Relaxed structures from a DFT study of Co (Fm-3m); in tension along [111]

They can include metastable forms, forms that only their symmetry keeps from distorting, and reference structures, such as a clean host or a free molecule. Many lattices were held, and may come from another functional.

The crystal (Co, net moment 1.6 μB), relaxed in PBEsol with its tensile strain held at 1% and its other strains free:
{"group": "R-3m", "cell": {"a": 2.447, "c": 6.067}, "sites": [["Co", "3a", 0, 0, 0]]}

The crystal (Co, net moment 1.6 μB), relaxed in PBEsol with its tensile strain held at 2.5% and its other strains free:
{"group": "R-3m", "cell": {"a": 2.44, "c": 6.157}, "sites": [["Co", "3a", 0, 0, 0]]}

The crystal (Co, net moment 1.6 μB), relaxed in PBEsol with its tensile strain held at 5% and its other strains free:
{"group": "R-3m", "cell": {"a": 2.43, "c": 6.307}, "sites": [["Co", "3a", 0, 0, 0]]}

The crystal (Co, net moment 1.7 μB), relaxed in PBEsol with its tensile strain held at 7.5% and its other strains free:
{"group": "R-3m", "cell": {"a": 2.421, "c": 6.457}, "sites": [["Co", "3a", 0, 0, 0]]}

The crystal (Co, net moment 1.7 μB), relaxed in PBEsol with its tensile strain held at 10% and its other strains free:
{"group": "R-3m", "cell": {"a": 2.413, "c": 6.608}, "sites": [["Co", "3a", 0, 0, 0]]}

The crystal (Co, net moment 1.7 μB), relaxed in PBEsol with its tensile strain held at 12.5% and its other strains free:
{"group": "R-3m", "cell": {"a": 2.407, "c": 6.758}, "sites": [["Co", "3a", 0, 0, 0]]}

The crystal (Co, net moment 1.7 μB), relaxed in PBEsol with its tensile strain held at 15% and its other strains free:
{"group": "R-3m", "cell": {"a": 2.401, "c": 6.908}, "sites": [["Co", "3a", 0, 0, 0]]}

The crystal (Co, net moment 1.7 μB), relaxed in PBEsol with its tensile strain held at 17.5% and its other strains free:
{"group": "R-3m", "cell": {"a": 2.395, "c": 7.058}, "sites": [["Co", "3a", 0, 0, 0]]}

The crystal (Co, net moment 1.7 μB), relaxed in PBEsol with its tensile strain held at 20% and its other strains free:
{"group": "R-3m", "cell": {"a": 2.389, "c": 7.208}, "sites": [["Co", "3a", 0, 0, 0]]}

The crystal (Co, net moment 1.7 μB), relaxed in PBEsol with its tensile strain held at 22.5% and its other strains free:
{"group": "R-3m", "cell": {"a": 2.384, "c": 7.359}, "sites": [["Co", "3a", 0, 0, 0]]}

The crystal (Co, net moment 1.8 μB), relaxed in PBEsol with its tensile strain held at 27.5% and its other strains free:
{"group": "R-3m", "cell": {"a": 2.376, "c": 7.659}, "sites": [["Co", "3a", 0, 0, 0]]}

The crystal (Co, net moment 1.8 μB), relaxed in PBEsol with its tensile strain held at 30% and its other strains free:
{"group": "R-3m", "cell": {"a": 2.372, "c": 7.809}, "sites": [["Co", "3a", 0, 0, 0]]}

The crystal (Co, net moment 1.8 μB), relaxed in PBEsol with its tensile strain held at 32.5% and its other strains free:
{"group": "R-3m", "cell": {"a": 2.369, "c": 7.959}, "sites": [["Co", "3a", 0, 0, 0]]}

The crystal (Co, net moment 1.8 μB), relaxed in PBEsol with its tensile strain held at 25% and its other strains free:
{"group": "R-3m", "cell": {"a": 2.38, "c": 7.509}, "sites": [["Co", "3a", 0, 0, 0]]}

The crystal (Co, net moment 1.8 μB), relaxed in r2SCAN with its tensile strain held at 1% and its other strains free:
{"group": "R-3m", "cell": {"a": 2.478, "c": 6.142}, "sites": [["Co", "3a", 0, 0, 0]]}

The crystal (Co, net moment 1.9 μB), relaxed in r2SCAN with its tensile strain held at 2.5% and its other strains free:
{"group": "R-3m", "cell": {"a": 2.472, "c": 6.233}, "sites": [["Co", "3a", 0, 0, 0]]}

The crystal (Co, net moment 1.9 μB), relaxed in r2SCAN with its tensile strain held at 5% and its other strains free:
{"group": "R-3m", "cell": {"a": 2.464, "c": 6.385}, "sites": [["Co", "3a", 0, 0, 0]]}

The crystal (Co, net moment 1.9 μB), relaxed in r2SCAN with its tensile strain held at 7.5% and its other strains free:
{"group": "R-3m", "cell": {"a": 2.458, "c": 6.537}, "sites": [["Co", "3a", 0, 0, 0]]}

The crystal (Co, net moment 1.9 μB), relaxed in r2SCAN with its tensile strain held at 10% and its other strains free:
{"group": "R-3m", "cell": {"a": 2.451, "c": 6.689}, "sites": [["Co", "3a", 0, 0, 0]]}

The crystal (Co, net moment 1.9 μB), relaxed in r2SCAN with its tensile strain held at 12.5% and its other strains free:
{"group": "R-3m", "cell": {"a": 2.445, "c": 6.841}, "sites": [["Co", "3a", 0, 0, 0]]}

The crystal (Co, net moment 1.9 μB), relaxed in r2SCAN with its tensile strain held at 17.5% and its other strains free:
{"group": "R-3m", "cell": {"a": 2.422, "c": 7.145}, "sites": [["Co", "3a", 0, 0, 0]]}

The crystal (Co, net moment 1.9 μB), relaxed in r2SCAN with its tensile strain held at 20% and its other strains free:
{"group": "R-3m", "cell": {"a": 2.412, "c": 7.297}, "sites": [["Co", "3a", 0, 0, 0]]}

The crystal (Co, net moment 1.9 μB), relaxed in r2SCAN with its tensile strain held at 15% and its other strains free:
{"group": "R-3m", "cell": {"a": 2.437, "c": 6.993}, "sites": [["Co", "3a", 0, 0, 0]]}

The crystal (Co, net moment 1.7 μB), relaxed in RPBE with its tensile strain held at 1% and its other strains free:
{"group": "R-3m", "cell": {"a": 2.509, "c": 6.22}, "sites": [["Co", "3a", 0, 0, 0]]}

The crystal (Co, net moment 1.7 μB), relaxed in RPBE with its tensile strain held at 2.5% and its other strains free:
{"group": "R-3m", "cell": {"a": 2.502, "c": 6.312}, "sites": [["Co", "3a", 0, 0, 0]]}

The crystal (Co, net moment 1.7 μB), relaxed in RPBE with its tensile strain held at 5% and its other strains free:
{"group": "R-3m", "cell": {"a": 2.491, "c": 6.466}, "sites": [["Co", "3a", 0, 0, 0]]}

The crystal (Co, net moment 1.7 μB), relaxed in RPBE with its tensile strain held at 7.5% and its other strains free:
{"group": "R-3m", "cell": {"a": 2.482, "c": 6.62}, "sites": [["Co", "3a", 0, 0, 0]]}

The crystal (Co, net moment 1.7 μB), relaxed in RPBE with its tensile strain held at 10% and its other strains free:
{"group": "R-3m", "cell": {"a": 2.475, "c": 6.774}, "sites": [["Co", "3a", 0, 0, 0]]}

The crystal (Co, net moment 1.8 μB), relaxed in RPBE with its tensile strain held at 12.5% and its other strains free:
{"group": "R-3m", "cell": {"a": 2.468, "c": 6.928}, "sites": [["Co", "3a", 0, 0, 0]]}

The crystal (Co, net moment 1.8 μB), relaxed in RPBE with its tensile strain held at 15% and its other strains free:
{"group": "R-3m", "cell": {"a": 2.462, "c": 7.082}, "sites": [["Co", "3a", 0, 0, 0]]}

The crystal (Co, net moment 1.8 μB), relaxed in RPBE with its tensile strain held at 17.5% and its other strains free:
{"group": "R-3m", "cell": {"a": 2.456, "c": 7.236}, "sites": [["Co", "3a", 0, 0, 0]]}

The crystal (Co, net moment 1.8 μB), relaxed in RPBE with its tensile strain held at 20% and its other strains free:
{"group": "R-3m", "cell": {"a": 2.449, "c": 7.39}, "sites": [["Co", "3a", 0, 0, 0]]}

The crystal (Co, net moment 1.8 μB), relaxed in RPBE with its tensile strain held at 22.5% and its other strains free:
{"group": "R-3m", "cell": {"a": 2.445, "c": 7.544}, "sites": [["Co", "3a", 0, 0, 0]]}

The crystal (Co, net moment 1.8 μB), relaxed in RPBE with its tensile strain held at 27.5% and its other strains free:
{"group": "R-3m", "cell": {"a": 2.438, "c": 7.852}, "sites": [["Co", "3a", 0, 0, 0]]}

The crystal (Co, net moment 1.8 μB), relaxed in RPBE with its tensile strain held at 30% and its other strains free:
{"group": "R-3m", "cell": {"a": 2.433, "c": 8.006}, "sites": [["Co", "3a", 0, 0, 0]]}

The crystal (Co, net moment 1.8 μB), relaxed in RPBE with its tensile strain held at 32.5% and its other strains free:
{"group": "R-3m", "cell": {"a": 2.431, "c": 8.16}, "sites": [["Co", "3a", 0, 0, 0]]}

The crystal (Co, net moment 1.8 μB), relaxed in RPBE with its tensile strain held at 25% and its other strains free:
{"group": "R-3m", "cell": {"a": 2.441, "c": 7.698}, "sites": [["Co", "3a", 0, 0, 0]]}
